Simulation summary

According to HSE06+D3(BJ)//r2SCAN+rVV10, an isolated Sb adatom on the bare AlN(10-10) surface (remark: not checked against measurements) has an energy of adsorption from the free atom (negative for stable adsorption) of -2.534 eV.

At the RPBE level, a single Ti adatom on Ir(111) under 3% of biaxial tension (remark: the same calculation in r2SCAN+rVV10 missed its lab check on metal adatoms) shows an energy of adsorption from the free atom (negative for stable adsorption) of -6.426 eV.

At the r2SCAN+rVV10 level, W/Pt(111) (single adatom, 3% biaxial tensile strain) (remark: this method missed its lab check on metal adatoms; the adatom is metastable, as it's lower once it enters or rearranges the surface; the slab's magnetism may be an artefact) shows an energy of adsorption from the free atom (negative for stable adsorption) of -6.978 eV.

According to RPBE, a single Fe adatom on Ru(10-10) (remark: the same calculation in r2SCAN+rVV10 missed its lab check on metal adatoms; the program warned about an electronic state; the slab's magnetism may be an artefact) has an energy of adsorption from the free atom (negative for stable adsorption) of -4.076 eV.

According to rev-vdW-DF2, a lone W adatom on an octahedrally coordinated (1T) HfSe2 monolayer (remark: the same calculation in r2SCAN+rVV10 missed its lab check on metal adatoms) has an energy of adsorption from the free atom (negative for stable adsorption) of -4.830 eV.

At the DFT-PBEsol level, a single Os adatom on Zn(0001) (remark: the same calculation in r2SCAN+rVV10 missed its lab check on metal adatoms; the adatom is partly embedded, or the surface buckles under it) shows an energy of adsorption from the free atom (negative for stable adsorption) of -5.498 eV.

According to RPBE, an isolated yttrium adatom on TiN(111) with NH groups filling all nitrogen sites of the next growth layer (remark: the same calculation in r2SCAN+rVV10 missed its lab check on metal adatoms; it has partly or wholly broken a bond of the surface; an idealized termination) has an energy of adsorption from the free atom (negative for stable adsorption) of -4.789 eV.

According to r2SCAN+rVV10, a lone Pt adatom on an octahedrally coordinated (1T) HfS2 monolayer (remark: this method missed its lab check on metal adatoms) has an energy of adsorption from the free atom (negative for stable adsorption) of -4.627 eV.

According to RPBE, a single Au adatom on Rh(111) under 1.5% of biaxial tension (remark: the same calculation in r2SCAN+rVV10 missed its lab check on metal adatoms) has an energy of adsorption from the free atom (negative for stable adsorption) of -2.476 eV.

At the r2SCAN+rVV10 level, a single W adatom on bare WC(0001), ending in W (remark: this method missed its lab check on metal adatoms) shows an energy of adsorption from the free atom (negative for stable adsorption) of -6.129 eV.

According to rev-vdW-DF2, a single Pb adatom on Si(100)-(2×1):Cl (1 Cl per Si dimer atom) (remark: the same calculation in r2SCAN+rVV10 missed its lab check on metal adatoms; the adatom is metastable, as it's lower once it enters or rearranges the surface) has an energy of adsorption from the free atom (negative for stable adsorption) of -1.633 eV.

At the r2SCAN+rVV10 level, a single Ga adatom on graphene (remark: this method missed its lab check on metal adatoms) shows an energy of adsorption from the free atom (negative for stable adsorption) of -0.918 eV.

According to RPBE, a single B adatom on bare TiC(100) (remark: not checked against measurements) has an energy of adsorption from the free atom (negative for stable adsorption) of -5.155 eV.

According to DFT-PBEsol, a single Co adatom on Mo(110) with 0.25 ML Ga substituted into the top layer (remark: the same calculation in r2SCAN+rVV10 missed its lab check on metal adatoms; the added element's arrangement is assumed) has an energy of adsorption from the free atom (negative for stable adsorption) of -4.913 eV.

At the rev-vdW-DF2 level, a single Ni adatom on monolayer MoTe2 (remark: the same calculation in r2SCAN+rVV10 missed its lab check on metal adatoms; the adatom is metastable, as it's lower once it enters or rearranges the surface; the program warned about an electronic state) shows an energy of adsorption from the free atom (negative for stable adsorption) of -3.098 eV.

At the RPBE level, Fe/Ag(100) (single adatom) (remark: the same calculation in r2SCAN+rVV10 missed its lab check on metal adatoms) shows an energy of adsorption from the free atom (negative for stable adsorption) of -2.030 eV.

According to rev-vdW-DF2, a single Na adatom on Ge(100)-(2×1):H (1 H per Ge dimer atom) (remark: the same calculation in r2SCAN+rVV10 missed its lab check on metal adatoms; it lies within the top layers, so is no ordinary adatom) has an energy of adsorption from the free atom (negative for stable adsorption) of -1.129 eV.

According to DFT-PBEsol, a single Ti adatom on W(110) under 3% of biaxial compression (remark: the same calculation in r2SCAN+rVV10 missed its lab check on metal adatoms) has an energy of adsorption from the free atom (negative for stable adsorption) of -5.785 eV.

According to DFT-PBEsol, S/Hf(0001) (single adatom) (remark: not checked against measurements) has an energy of adsorption from the free atom (negative for stable adsorption) of -6.993 eV.

According to r2SCAN+rVV10, Al/Re(0001) (single adatom) (remark: this method missed its lab check on metal adatoms) has an energy of adsorption from the free atom (negative for stable adsorption) of -4.270 eV.

At the r2SCAN+rVV10 level, Ti/Nb(110) (single adatom) (remark: this method missed its lab check on metal adatoms; functionals disagree on its spin) shows an energy of adsorption from the free atom (negative for stable adsorption) of -4.190 eV.

According to RPBE, P/Pd(100) (single adatom) (remark: not checked against measurements; the program warned about an electronic state; the slab's magnetism may be an artefact) has an energy of adsorption from the free atom (negative for stable adsorption) of -5.811 eV.

At the DFT-PBEsol level, Ta/Al(111) (single adatom, 1.5% biaxial tensile strain) (remark: the same calculation in r2SCAN+rVV10 missed its lab check on metal adatoms; the adatom is metastable, as it's lower once it enters or rearranges the surface) shows an energy of adsorption from the free atom (negative for stable adsorption) of -5.192 eV.

At the DFT-PBEsol level, Au/Mg(0001) (single adatom) (remark: the same calculation in r2SCAN+rVV10 missed its lab check on metal adatoms) shows an energy of adsorption from the free atom (negative for stable adsorption) of -3.706 eV.